First-principles data

## amorphous SiO2 with 2.1 OSiMe3 and 2.1 OH per nm², band of the O-H stretch of weakly hydrogen-bonded OH bonded to Si (2 modes per cell), 1.5 nm² cell
r²SCAN+rVV10 results
remark: such values missed their lab check in r2SCAN+rVV10; one small patch, and a learned potential made the glass; rough for a hydrogen-bonded group
anharmonic wavenumber estimated from a Morse potential: 3532 cm-1

## β-Si3N4(0001) with 6.0 NH2 and 6.0 NH per nm², band of the symmetric N-H stretch of hydrogen-bonded NH2 bonded to Si (one mode per cell) at the reacting site before the step N-MoF5* + N2H4 → N-MoF4(NHNH2)* + HF (earlier: MoF6 binds at N-H and loses F as HF; one surface proton had also moved), 1.5 nm² cell
r²SCAN+rVV10 results
remark: such values missed their lab check in r2SCAN+rVV10; rough for a hydrogen-bonded group
anharmonic wavenumber estimated from a Morse potential: 3328 cm-1

## hydroxylated α-Al2O3(0001), with 15.3 bridging OH per nm², band of the O-H stretch of hydrogen-bonded OH bonded to two Al (the lower in wavenumber of 2 such; one mode per cell) at the reacting site after the step O-H* + MoCl5 → O-MoCl4* + HCl, 1.4 nm² cell
r²SCAN+rVV10 results
remark: such values missed their lab check in r2SCAN+rVV10; the product may have lower forms; rough for a hydrogen-bonded group
anharmonic wavenumber estimated from a Morse potential: 3364 cm-1

## hydroxylated (1̄11)-oriented monoclinic HfO₂ surface with 2.3 × 10¹⁴ terminal and 2.3 × 10¹⁴ bridging OH per cm², band of the O-H stretch of hydrogen-bonded OH bonded to two Hf (3 modes per cell) at the reacting site before the step O-H* + HfI4 → O-HfI3* + HI, lateral cell size 1.3 nm²
r²SCAN+rVV10 results
remark: such values missed their lab check in r2SCAN+rVV10; rough for a hydrogen-bonded group
anharmonic wavenumber estimated from a Morse potential: 2810 cm-1

## AlN(0001) with three NH₂ and one NH₃ per four surface Al atoms (one adsorbate on each), band of the N-H stretch of hydrogen-bonded NH3 bonded to Al (the lower in wavenumber of 2 such; 3 modes per cell), lateral cell size 1.0 nm²
r²SCAN+rVV10 results
remark: the slab has an unscreened polarization field; rough for a hydrogen-bonded group
anharmonic wavenumber estimated from a Morse potential: 2693 cm-1

## GaN(0001) with three OH and one H₂O per four surface Ga atoms (one adsorbate on each), band of the O-H stretch of hydrogen-bonded OH2 bonded to Ga (the 2nd highest in wavenumber of 5 such; one mode per cell), lateral cell size 1.0 nm²
r²SCAN+rVV10 results
remark: the slab has an unscreened polarization field; rough for a hydrogen-bonded group
anharmonic wavenumber estimated from a Morse potential: 2672 cm-1

## hydroxylated bixbyite-type In₂O₃(111) (3.4 bridging OH nm⁻²), band of the O-H stretch of weakly hydrogen-bonded OH bonded to three In (the lower in wavenumber of 2 such; one mode per cell) at the reacting site after the step O-H* + HfCl4 → O-HfCl3* + HCl, lateral cell size 1.8 nm²
r²SCAN+rVV10 results
remark: such values missed their lab check in r2SCAN+rVV10; the product may have lower forms; rough for a hydrogen-bonded group
anharmonic wavenumber estimated from a Morse potential: 3345 cm-1